When PtPd4CoSi3 [Pm] is calculated with WC, the DOS near E_F (about ±0.2 eV) is 0.454 states/eV per atom, the spin polarisation in the vicinity of the Fermi level is -38.64 % and the highest spin moment of any atom is 0.844 Bohr magnetons.
When BaCaNb2O6 [Amm2] is calculated with r²SCAN+rVV10 (remark: doubtful), the DOS near E_F (about ±0.2 eV) is 0.248 states/eV per atom.